{"compound": "Ga-Zn-O in the amorphous phase (Ga:Zn at. ratio 5:1)", "system": "Ga atom (neighbours O at 1.84, 1.85, 1.88 and 1.90 Å; nearest metal Ga at 3.08 Å; 4.25 Å from the defect) at an O vacancy holding one H (charge 0; as H on metal; the missing O was bonded to 2 Ga and 2 Zn; nearest metals Zn at 1.8 Å, Ga at 1.9 Å, Ga at 2.0 Å, Zn at 2.2 Å and Ga at 3.3 Å)", "method": "LAK on r2SCAN geometries", "remark": "a learned potential made the glass; it may ionize in a larger cell; this form is never the stable one in HSE06", "net s spin on the atom (in its PAW sphere) [electrons]": 0.005, "net p spin on the atom (in its PAW sphere) [electrons]": 0.003, "net d spin on the atom (in its PAW sphere) [electrons]": 0.001}
{"compound": "reaction AlH2(Me-amd)* → AlH2* + Me-amd* on Al-terminated NiAl(100)", "system": "Me-amd: N,N'-dimethylacetamidinate", "method": "optB88-vdW//rev-vdW-DF2", "remark": "the same calculation in rev-vdW-DF2 missed its lab check; the barrier may be far too high, as the path may not begin at the reactant's lowest pose", "activation barrier from the adsorbed reactant [eV]": 0.86, "energy of the transition state relative to the gas-phase reactant [eV]": -2.91}